Compound, Space group, Case, Functional, Remark, Result
clean (1-102)-oriented α-Al2O3 surface, -, "S atom (bonded to H and C, and to Al of the surface; donating an H bond to O) of intact adsorbed EtSH, surface coverage 0.82 nm⁻²", r2SCAN ΔSCF on r2SCAN+rVV10 geometries, "its lab check passed, but had no case like this; at best metastable, as a reacted form is lower", "S 2p3/2 binding energy (referenced to the vacuum level of the adsorbate-free surface, calibrated to one measured line) 168.81 eV"
Ir, Fm-3m, "cleavage through a sheet of Sn on Ir sites in the (111) plane, 3.91 Sn per nm² or 1 per 4 primitive cells of the plane, neutral cell, cut between atomic planes 2.22 Å apart", PBEsol on rescaled r2SCAN geometries, the same calculation in r2SCAN missed its lab check, "change in relaxed work of separation per Sn atom (bulk-to-surface segregation energy, negative if embrittling) -1.82 eV; relative shift of the relaxed separation work from the pure-crystal value -21.5 %"
a shorted capacitor of polar (Pca21) Hf0.5Zr0.5O2 (001) between V-ended VN(111) electrodes, -, "8 cation planes thick, ordered alloy, rock-salt VN strained to fit the film, abrupt single-domain model, polarization counted from cubic fluorite, polarized from bottom to top, with one O moved from the film's outermost layer into the electrode at the bottom interface, one per 79 Å², neutral cell", RPBE on r2SCAN+rVV10 geometries, the same calculation in r2SCAN+rVV10 missed its lab check; an electrode reconstructed; the defect may be spread over several sites, film-to-electrode O transfer energy ΔE 0.78 eV
amorphous Ga-Zn-O with Ga:Zn = 5:1, -, "O atom (bonded to 2 Ga and 1 Zn; 3.60 Å from the defect) at interstitial H (charge +1; as a hydroxyl; nearest metals Ga at 2.4 Å, Ga at 2.5 Å, Ga at 2.9 Å, Ga at 3.0 Å and Ga at 3.0 Å)", HSE06 on r2SCAN geometries, such values missed their lab check; a learned potential made the glass, ¹⁷O quadrupole coupling constant (C_Q) 5.00 MHz